{"compound": "TiNiSi (10-10) surface", "space_group": "#189", "system": "15.7 Å thick", "method": "BEEF-vdW", "remark": "doubtful: it includes the strain energy of another functional's geometry", "surface energy per unit area [J/m²]": 2.64}
{"compound": "PtGaGe (110) surface", "space_group": "#216", "system": "6.3 Å thick", "method": "DFT (r2SCAN)", "surface energy per unit area [J/m²]": 1.03}